DFT results

1. CrGeNb (space group P6̄2m), +3% uniaxial strain along [0001]: PBEsol electronic DOS in a window of about ±0.2 eV centered on the Fermi energy 0.611 states/eV per atom, E_strained − E_unstrained 6.143 meV per atom, uniaxial tensile stress (negative in compression) 4.702 GPa
2. CrSb (space group Pnma), at 10 GPa: r²SCAN electronic DOS in a window of about ±0.2 eV centered on the Fermi energy 0.327 states/eV per atom, spin polarization P close to the Fermi level -19.49 %, largest local spin magnetic moment μ_spin 2.677 μB; vs experiment: CrSb (P63/mmc) at ambient pressure: ordered moment 2.7 μB (for Cr, 298 K, neutron diffraction)
3. CNVZr (space group P4/mmm): PBEsol (remark: doubtful) electronic DOS in a window of about ±0.2 eV centered on the Fermi energy 0.627 states/eV per atom, Fermi-surface average of vF 4.317 10⁵ m/s, G_VRH 174.2 GPa, Hill Young's modulus EH 428.8 GPa, stiffness matrix element C11 442.4 GPa, stiffness matrix element C12 193.8 GPa
4. AlAs₂Br₂V (space group I4̄m2): PBE (remark: doubtful) electronic DOS in a window of about ±0.2 eV centered on the Fermi energy 0.940 states/eV per atom
5. InN (space group P6̄m2), started as WC type: PBEsol electronic DOS in a window of about ±0.2 eV centered on the Fermi energy 0.181 states/eV per atom, Fermi-surface average of vF 4.010 10⁵ m/s
6. MnIn2TiO6 (space group P-6m2): LDA (remark: doubtful: the average over energy may be far from the value at the Fermi level itself, and can even change the other way) electronic DOS in a window of about ±0.2 eV centered on the Fermi energy 0.343 states/eV per atom, spin polarization P close to the Fermi level -16.46 %
7. NiCu2Zn (space group P4/mmm), +2% biaxial strain in the (001) plane, other dimensions held: PBEsol electronic DOS in a window of about ±0.2 eV centered on the Fermi energy 0.290 states/eV per atom, Fermi-surface average of vF 6.316 10⁵ m/s, E_strained − E_unstrained 9.460 meV per atom, half-trace of the in-plane stress tensor (compression negative) 6.552 GPa
8. As₂SrZr (space group R3̄m): PBE electronic DOS in a window of about ±0.2 eV centered on the Fermi energy 0.157 states/eV per atom, Fermi-surface average of vF 5.588 10⁵ m/s
9. N₃Ti₂Zr (space group P3̄m1): r²SCAN electronic DOS in a window of about ±0.2 eV centered on the Fermi energy 0.347 states/eV per atom
10. PSbSnZn (space group Pmm2): PBE electronic DOS in a window of about ±0.2 eV centered on the Fermi energy 0.085 states/eV per atom
11. FeGe₂La₂Mo (space group P4̄m2), on the lattice of La2MoFeSi2: PBE electronic DOS in a window of about ±0.2 eV centered on the Fermi energy 1.009 states/eV per atom, spin polarization P close to the Fermi level -22.56 %, largest local spin magnetic moment μ_spin 2.301 μB
12. NbS₂Se₂W (space group P3m1): r²SCAN electronic DOS in a window of about ±0.2 eV centered on the Fermi energy 0.450 states/eV per atom
13. AsGa₂Sb (space group R3m), on the lattice of In2AsSb: PBEsol (remark: doubtful) electronic DOS in a window of about ±0.2 eV centered on the Fermi energy 0.067 states/eV per atom
14. GeNi₂Pd₂Si₃ (space group Pm), +1.5% biaxial strain in the (010) plane: TPSS electronic DOS in a window of about ±0.2 eV centered on the Fermi energy 0.291 states/eV per atom
15. AlSc₃ (space group P6₃/mmc): r²SCAN electronic DOS in a window of about ±0.2 eV centered on the Fermi energy 1.450 states/eV per atom
16. NbSe₂, two-dimensional crystal: r²SCAN electronic DOS in a window of about ±0.2 eV centered on the Fermi energy 0.895 states/eV per atom
17. Ag₂CoCu (space group R3m), -3% uniaxial strain along [0001], other dimensions held: PBE electronic DOS in a window of about ±0.2 eV centered on the Fermi energy 0.715 states/eV per atom, Fermi-surface average of vF 4.080 10⁵ m/s, spin polarization P close to the Fermi level -58.88 %, largest local spin magnetic moment μ_spin 1.718 μB, E_strained − E_unstrained 8.454 meV per atom, uniaxial tensile stress (negative in compression) -6.229 GPa
18. Pt2Si (space group P63/mmc), at 3 GPa: WC electronic DOS in a window of about ±0.2 eV centered on the Fermi energy 0.403 states/eV per atom
19. Pb₂Pd (space group I4/mcm), -0.5% biaxial strain in the (001) plane: optB86b-vdW electronic DOS in a window of about ±0.2 eV centered on the Fermi energy 0.491 states/eV per atom, E_strained − E_unstrained 0.428 meV per atom, half-trace of the in-plane stress tensor (compression negative) -0.594 GPa
20. Sc6BSnSi (space group P-6): PBEsol electronic DOS in a window of about ±0.2 eV centered on the Fermi energy 1.525 states/eV per atom
21. Ni3Ag3Al2 (space group R3m), at 20 GPa: PBE electronic DOS in a window of about ±0.2 eV centered on the Fermi energy 0.463 states/eV per atom
22. N₃Nb₅V (space group Cm), +1.5% biaxial strain in the (001) plane, other dimensions held: r2SCAN+rVV10 electronic DOS in a window of about ±0.2 eV centered on the Fermi energy 0.442 states/eV per atom
23. AlC₂Cr₄Ga (space group P6̄m2), -0.5% biaxial strain in the (0001) plane: WC electronic DOS in a window of about ±0.2 eV centered on the Fermi energy 0.834 states/eV per atom
24. FeSe (space group P4/nmm): PBE (remark: doubtful) electronic DOS in a window of about ±0.2 eV centered on the Fermi energy 0.754 states/eV per atom, Fermi-surface average of vF 2.460 10⁵ m/s